DFT results

In2O3 (space group P-3m1) | DFT-PBE (remark: doubtful) | mean electronic relative permittivity: 6.298 [measured: In2O3 (Ia-3): electronic permittivity 3.95]
Ba2ZrTiO6 (space group Fm-3m, no. 225), 5 GPa | DFT-PBE | mean electronic relative permittivity: 5.564 | long-wavelength refractive index (mean over directions): 2.359 | birefringence (extraordinary less ordinary index): 0.000
Sc4InAlN6 (space group C2/m), -1% uniaxial strain along [001] | DFT-PBE (remark: doubtful) | mean electronic relative permittivity: 9.245 | long-wavelength refractive index (mean over directions): 3.041
zinc-blende ZnSe (space group F-43m), +0.5% biaxial strain in the (001) plane | DFT-PBEsol (remark: doubtful) | mean electronic relative permittivity: 7.491 | long-wavelength refractive index (mean over directions): 2.737 [measured: unstrained ZnSe (F-43m): electronic permittivity 6.1 (300 K), refractive index 2.42 (at 7000 nm)]
In3I2Br (space group P-6m2) | DFT-PBEsol (remark: doubtful) | mean electronic relative permittivity: 6.409
Mg2Cd2SeTe3 (space group Fmm2, no. 42), (001) in-plane biaxial strain of +2.4%, no out-of-plane cell relaxation | DFT-PBEsol (remark: doubtful) | mean electronic relative permittivity: 6.881 | long-wavelength refractive index (mean over directions): 2.623
phase III nitrate of potash, uniaxial strain ε = +3% along [1-100] | DFT (LDA) | mean electronic relative permittivity: 2.166 | long-wavelength refractive index (mean over directions): 1.472 [measured: unstrained KNO3 (Pnma): refractive index 1.335 (at 589 nm, lower of two listed indices)]
RbH (space group Fm-3m), on the lattice of KH | DFT-PBE | mean electronic relative permittivity: 2.979 | long-wavelength refractive index (mean over directions): 1.726 | birefringence (extraordinary less ordinary index): 0.000